DFT results

Q: What does r²SCAN+rVV10 give for Li2HgI4 [I-42m]?
A: The energy separation ΔE to the next valence band is 0.00 eV.

Task: estimate the r²SCAN result for CoRu3As8 [P2/m].
Answer: N_3d(EF) of Co in states/(eV·Co atom) 0.43, N_4d(EF) of Ru in states/(eV·Ru atom) 0.074, N_4s(EF) of As in states/(eV·As atom) 0.006 and N_4p(EF) of As in states/(eV·As atom) 0.050